Computed values

When stannite copper zinc germanium selenide (+2% biaxial strain in the (100) plane, other dimensions held) is calculated with DFT-r2SCAN, the mean NN distance is 2.439 Å, the minimum first-shell coordination distance d_min of Zn is 2.510 Å and the maximum distance from Zn to its first-shell neighbors is 2.510 Å. We ran DFT-HSE06 on Ca2SmIr (Cmcm) and found that its atomic volume is 31.3 Å³/atom. When Ru3Si (Fm-3m) is calculated with DFT-PBEsol, the enthalpy of formation is 0.03 eV per atom. We ran DFT-r2SCAN on C4H9N5 (C2/c) (-1.5% biaxial strain in the (001) plane) and found that its m_e* is 3.96 m_e. When C5H4Cl2OS2 (C2/c) is calculated with rVV10, the hole eff. mass (directional harmonic avg.) is 1.354 m_e, the G_VRH is 7.79 GPa, the isotropic Young's modulus in the Voigt–Reuss–Hill (VRH) scheme is 19.81 GPa and the VRH Poisson's ratio is 0.271. We ran Stillinger-Weber (force field) on Hg2Cd2S3Te (Cm) and found that its atomic volume is 26.9 Å³/atom. We ran DFT-r2SCAN on CaTiN2O8 (C2/m) and found that its calculated VBM–CBM gap is 1.84 eV. We ran DFT-r2SCAN on Mn7CuO8 (P4/mmm) (remark: not the ground state) and found that its atomic volume is 10.7 Å³/atom. We ran DFT-PBEsol on Mn3Ge (Pm-3m) (+1.5% shear strain between [001] and [110]) and found that its density of states within about 0.2 eV of the Fermi energy is 1.127 states/eV per atom, its average Fermi velocity is 1.855 10⁵ m/s, its spin polarization near the Fermi level is 62.04 %, its maximum atom-resolved spin moment is 1.671 μB, its E_strained − E_unstrained is 1.159 meV/atom and its tangential stress is 2.116 GPa. Experimentally, unstrained Mn3Ge (D0_19, P63/mmc) has an ordered moment of 2.4 μB (for Mn, 77 K, composition Mn3.4Ge). We ran DFT-PBEsol on Ba5Sb2OS (P4/mmm) and found that its m_e* is 0.19 m_e. When CaPdAlGe (R3m) is calculated with vdW-DF2, the enthalpy of formation is -0.62 eV per atom. When TaGeNi12Ga2 (I4/mmm) (-3% biaxial strain in the (001) plane) is calculated with PET-MAD-S 1.6 (machine-learned potential), the E_strained − E_unstrained is 19.24 meV/atom and the ⟨σ_∥⟩ (tension positive) is -9.782 GPa.